Calculated properties

1. LaRu2Si2 (space group I4/mmm), (100) surface, 4.2 Å film: r2SCAN calculated VBM–CBM gap 0.0 eV; vs expt.: bulk LaRu2Si2 (ThCr2Si2 type, I4/mmm): band gap 0 eV (a metal, no gap)
2. Al2PSb (space group R3m), (11-20) surface, 12.4 Å film: PBE0@PBE calculated VBM–CBM gap 1.9 eV
3. hafnium molybdenum oxide HfMoO5 (space group Cm, #8): PET-MAD-S 1.6 (machine-learned potential) lowest optical phonon frequency at Γ (imaginary shown as negative) -129.2 cm^-1
4. HfNiSi2 (space group Pmn21): PBE near-Fermi-level density of states (DOS, window half-width ≈ 0.2 eV) 0.282 states/eV per atom